Simulation summary

NBN/Ru(101̄5) adsorption system
functional: rev-vdW-DF2
shortest N-Ru distance (adsorbate N, surface Ru): 1.99 angstrom
shortest B-Ru distance (adsorbate B, surface Ru): 2.21 angstrom
N–B bond length in the adsorbate: 1.41 angstrom

clean molybdenum (110) surface, ordered monolayer of the phosphonic acid C10H6F17O3P (R-PO(OH)2 → RPO3* + H2, R = 1H,1H,2H,2H-perfluorodecyl), 3.58 molecules per nm², 1 per cell
functional: rev-vdW-DF2
remark: not checked against measurements
reaction energy per molecule relative to the uncoated surface and gas-phase molecules (negative = favorable): -3.97 eV
reaction energy per unit area relative to the uncoated surface and gas-phase molecules (negative = favorable): -14.2 eV/nm²
substrate workfunction (WF) before SAM deposition: 4.86 eV